pristine molybdenum (110) substrate, surface Mo atom (bonded to 10 Mo, and to O of the adsorbate; 0.2 Å above the adsorbate-free surface's top heavy atom; one of 2 alike) beside intact adsorbed Ti(OMe)4, coverage 0.89 × 10¹⁴ cm⁻²
functional: PBEsol ΔSCF on r²SCAN+rVV10 geometries
remark: its lab check passed, but had no case like this
Mo 3d5/2 BE (vs. E_F, one-point calibration to experiment): 227.94 eV
Mo 3d5/2 CLS relative to the substrate component: 0.05 eV